DFT results

orthorhombic LiBeVO4 in Cmcm, No. 63 by HSE06 → calculated band gap 4.5 eV
rhombohedral ZnInGaO4 in R3m, No. 160 by HSE06 → calculated band gap 3.0 eV [experiment: ZnInGaO4 (R-3m): band gap = 3.5 eV (single crystal)]
trigonal GaSeBr in P3m1, No. 156 by HSE06+D3 → calculated band gap 2.7 eV
BaMg3S4 in Pm by DD-RSH-CAM with spin-orbit coupling → calculated band gap 4.2 eV
KGeI3 in Cc by HSE06 → calculated band gap 2.5 eV
SrHfS3 in Pnma, start: r²SCAN by GW (G0W0 from r2SCAN) → calculated band gap 1.8 eV
orthorhombic PbPtO2 in Imma, No. 74 by HSE06 → calculated band gap 1.1 eV
hexagonal KBOS in P-6, No. 174 by LDA → calculated band gap 3.0 eV
orthorhombic RaSrHf2O6 in Cmcm, No. 63 by GW (G0W0 from r2SCAN) → calculated band gap 6.0 eV
hexagonal KZr2Te3 in P-6m2, No. 187 by r2SCAN → calculated band gap 0.0 eV
tetragonal SrCuAl2Si in I4mm, No. 107 by r2SCAN → calculated band gap 0.0 eV
CaRhH7 in Imm2 by r2SCAN → calculated band gap 3.1 eV
monoclinic Na9H4F5 in C2/m, No. 12 by HSE06+D3 → calculated band gap 5.4 eV
hexagonal TlMgCl3 in P6_3/mmc, No. 194 by HSE06 → calculated band gap 5.5 eV
tetragonal RbCaSb in P4/nmm, No. 129 by DD-RSH-CAM with spin-orbit coupling → calculated band gap 2.6 eV
orthorhombic NaHSe in Pmn2_1, No. 31 by HSE06 → calculated band gap 3.5 eV
rhombohedral NaZn4N3 in R-3m, No. 166 by r2SCAN → calculated band gap 0.0 eV
monoclinic Lu2TaReN6 in Pc, No. 7 by HSE06 → calculated band gap 1.7 eV
ScNi2Zn in Fm-3m by r2SCAN → calculated band gap 0.0 eV
Bi4SnTe7 in P-3m1 by rev-vdW-DF2 → calculated band gap 0.3 eV
RhAs3 in Im-3 by r2SCAN+rVV10 → calculated band gap 0.0 eV
cubic Sr3WP4 in I-43m, No. 217 by PBE → calculated band gap 0.1 eV
rhombohedral BiSb in R-3m, No. 166 by r2SCAN+rVV10 → calculated band gap 0.0 eV
orthorhombic Lu2Ir2B in Immm, No. 71 by PBEsol → calculated band gap 0.0 eV